Calculated properties

* Au<sub>6</sub>Sn<sub>7</sub>Si<sub>3</sub>P<sub>12</sub> (R3), temperature: 600, bands: hse06, carriers: holes, doping: 19: AMSET without the carriers' screening of phonons (r²SCAN's bands fitted to HSE06's, with spin-orbit coupling) intrinsic hole–polar-phonon scattering rate at 600 K 40.7 per ps, p-type Seebeck coefficient S (10¹⁹ cm⁻³, 600 K, AMSET) 460 uV/K
* BiSb<sub>3</sub>Te<sub>6</sub> (R-3m), temperature: 600, bands: hse06, carriers: holes, doping: 19: AMSET without the carriers' screening of phonons (r²SCAN's bands fitted to HSE06's, with spin-orbit coupling) intrinsic hole–polar-phonon scattering rate at 600 K 57.9 per ps
* Se<sub>11</sub>S (P2), temperature: 600, bands: hse06, carriers: holes, doping: 19: AMSET without the carriers' screening of phonons (r²SCAN's bands fitted to HSE06's, with spin-orbit coupling) intrinsic hole–polar-phonon scattering rate at 600 K 40.9 per ps, p-type Seebeck coefficient S (10¹⁹ cm⁻³, 600 K, AMSET) 505 uV/K
* SnSb2Te4 (R-3m), temperature: 600, bands: hse06, carriers: holes, doping: 19: AMSET without the carriers' screening of phonons (r²SCAN's bands fitted to HSE06's, with spin-orbit coupling) intrinsic hole–polar-phonon scattering rate at 600 K 51.4 per ps, p-type Seebeck coefficient S (10¹⁹ cm⁻³, 600 K, AMSET) 286 uV/K
* OsW2Te4 (P-1), temperature: 600, bands: hse06, carriers: holes, doping: 19: AMSET without the carriers' screening of phonons (r²SCAN's bands fitted to HSE06's, with spin-orbit coupling) intrinsic hole–polar-phonon scattering rate at 600 K 10.4 per ps, p-type Seebeck coefficient S (10¹⁹ cm⁻³, 600 K, AMSET) 356 uV/K
* Te8S (C2), temperature: 600, bands: hse06, carriers: holes, doping: 19: AMSET without the carriers' screening of phonons (r²SCAN's bands fitted to HSE06's, with spin-orbit coupling) intrinsic hole–polar-phonon scattering rate at 600 K 48.3 per ps, p-type Seebeck coefficient S (10¹⁹ cm⁻³, 600 K, AMSET) 401 uV/K
* ordered SnAs<sub>0.25</sub>P<sub>0.75</sub> (R-3), temperature: 600, bands: hse06, carriers: holes, doping: 19: AMSET without the carriers' screening of phonons (r²SCAN's bands fitted to HSE06's, with spin-orbit coupling) intrinsic hole–polar-phonon scattering rate at 600 K 34.3 per ps, p-type Seebeck coefficient S (10¹⁹ cm⁻³, 600 K, AMSET) 472 uV/K